{"compound": "hydroxylated α-Al2O3(0001) with 5.1 terminal and 5.1 bridging OH per nm²", "system": "reaction O-H* + InMe3 → O-InMe2* + CH4 (first ligand exchange), periodic cell with a 1.37 nm² cross section", "method": "r2SCAN+rVV10", "remark": "charges from the smooth valence density", "Bader charge of the reacting In atom at the transition state [e]": 1.29, "Bader charge of the reacting C atom at the transition state [e]": -0.48}